Simulation summary

Task: estimate the LAK on r2SCAN geometries result for an In atom (neighbours O at 2.08, 2.10, 2.13, 2.15 and 2.16 Å; nearest metal Zn at 2.94 Å; 4.05 Å from the defect) at interstitial H (charge 0; as H on metal; nearest metals Zn at 1.6 Å, In at 2.0 Å, Zn at 2.5 Å, Zn at 2.7 Å and Ga at 3.0 Å) in glassy InGaZnO4 (remark: a learned potential made the glass; the structure isn't a minimum in HSE06; this form is never the stable one in HSE06).
Answer: l = 0 component of the spin population in the atom's PAW augmentation sphere -0.002 electrons, p spin population ρ_p inside the atom's PAW sphere -0.001 electrons and d spin density integrated over the atom's PAW sphere 0.001 electrons